{"formula": "monoclinic Y6N5F", "sg": "C2/m, No. 12", "xc": "rMS-RPBEl", "DOS near E_F (about ±0.4 eV) [states/eV per atom]": 0.204}
{"formula": "trigonal IrGe4", "sg": "P3121, No. 152", "case": "uniaxial strain ∥ [11-20]: +2%", "xc": "r2SCAN+SOC", "DOS near E_F (about ±0.4 eV) [states/eV per atom]": 0.206}
{"formula": "triclinic Au2CuAlTe4", "sg": "P1, No. 1", "xc": "PBEsol", "DOS near E_F (about ±0.4 eV) [states/eV per atom]": 0.512, "energy per atom referenced to the I-42m atomic arrangement [meV per atom]": 4.426}
{"formula": "SmS2", "sg": "P21/c", "xc": "PBEsol", "DOS near E_F (about ±0.4 eV) [states/eV per atom]": 2.354, "DOS spin polarization near E_F [%]": 94.46, "maximum atom-resolved spin moment [μ_B]": 5.188}